Simulation summary

crystal; space group; system; functional; remark; formation energy [eV]
CsBe2I5; C2; neutral Cs vacancy, 32-atom cell, from the pure elements; r2SCAN meta-GGA; doubtful: it includes the strain energy of another functional's geometry; 4.78
Mg5Y3; Cmmm; neutral Mg_{i}, 32-atom cell, Y-rich; AM05; doubtful: it includes the strain energy of another functional's geometry; 1.58
Ba2TaAs3; Cmcm; neutral V_{Ba}, 24-atom cell, from the pure elements; DFT (PBEsol); -; 2.76
CsCr5S8; C2/m; neutral V_{Cr} (site 3 of 3), 28-atom cell, from the pure elements; HSE06 hybrid DFT; "not the ground state; doubtful: it includes the strain energy of another functional's geometry"; 5.38
Pd4Cu3In2; C2/m; neutral Cu-on-Pd antisite (next to 6 Cu, 3 In and 3 Pd), 36-atom cell, from the pure elements; PET-OMAD-S (machine-learned potential); -; 0.69
ordered In0.375Ga0.625As; Pm; neutral Ga_{In} (site 3 of 3), 32-atom cell, from the pure elements; HSE06 hybrid DFT; doubtful: it includes the strain energy of another functional's geometry; -0.18
RbNaPtF6; P312; neutral Ar_{i}, 27-atom cell, from the pure elements; DFT (PBEsol); -; 0.52
ordered In0.5Ga0.5As; P-4m2; neutral V_{Ga}, 32-atom cell, from the pure elements; r2SCAN meta-GGA; -; 3.62
Sn3Ge8Si; Pmm2; neutral Sn vacancy (next to 2 Si and 2 Sn), 24-atom cell, from the pure elements; DFT-LDA; doubtful: it includes the strain energy of another functional's geometry; 1.87
BaIr2; P4332; neutral Ir vacancy, 24-atom cell, Ir-rich; r2SCAN meta-GGA; doubtful: the cell's symmetry or starting geometry may have kept it from a lower structure; 3.28
HfTeSe4; C2/m; neutral V_{Se} (next to 2 Hf and 1 Te), 36-atom cell, from the pure elements; vdW-DF3-opt1; doubtful: it includes the strain energy of another functional's geometry; 1.75
Mg2RhAu; Fm-3m; neutral Rh_{Mg}, 32-atom cell, from the pure elements; HSE06 hybrid DFT; doubtful: it includes the strain energy of another functional's geometry; 1.80
HfNi4Si2; P4_2/mnm; neutral V_{Ni}, 28-atom cell, from the pure elements; r2SCAN+rVV10; doubtful: it includes the strain energy of another functional's geometry; 1.91
Ti2NbB4; Immm; neutral B vacancy (3-fold site), 35-atom cell, from the pure elements; DFT (PBEsol); -; 3.00
BeHgGeSe4; I-4; neutral V_{Hg}, 35-atom cell, from the pure elements; MACE-MPA-0 (machine-learned potential); -; 1.33
Zr2AuAg; P4/mmm; neutral Zr vacancy, 32-atom cell, from the pure elements; DFT (PBEsol); -; 2.04
HfZr3Se6Te2; P3m1; neutral Se vacancy (site 2 of 6), 36-atom cell, from the pure elements; rVV10; -; 3.63
SrMg2Ag2Sn2; R-3m; neutral Mg_{Sr}, 28-atom cell, from the pure elements; SevenNet-l3i5 (machine-learned potential); -; 1.81
TiNbW2Al12; Pmmm; neutral W_{Al} (site 1 of 6), 32-atom cell, from the pure elements; PET-OMat-S (machine-learned potential); -; 1.23
LaSnSe; I4/mmm; neutral Se_{i}, 30-atom cell, from the pure elements; r2SCAN meta-GGA; doubtful; -0.48
TaMoS3Se; P-3m1; neutral V_{Se}, 36-atom cell, from the pure elements; rev-vdW-DF2; doubtful: it includes the strain energy of another functional's geometry; 2.46
Sc6Si2Te3Se; P-1; neutral Se_{Te} (site 1 of 2), 36-atom cell, from the pure elements; r2SCAN meta-GGA; -; -0.91
ordered Mg0.5Zn0.5O; C222; neutral V_{Zn} (site 1 of 2), 24-atom cell, from the pure elements; r2SCAN meta-GGA; -; 6.25
Al3PAsSb; P3m1; neutral V_{P} (site 2 of 2), 48-atom cell, from the pure elements; BEEF-vdW; -; 3.88